Calculated properties

AlF₃ in the amorphous phase, top Al atom (originally bonded to 5 F) carrying 1 C2H5 (the surface has 1 F fewer), in-plane supercell area: 1.39 nm2 | r2SCAN+rVV10 (remark: one site of one small amorphous model) | q_Bader(Al): 2.55 e | total net charge on the ligands (Bader): -0.72 e | distance the Al atom is displaced outwards: 0.08 Å | d_min(Al–surface): 1.82 Å | number of bonds anchoring the aluminum atom to the surface that remain: 4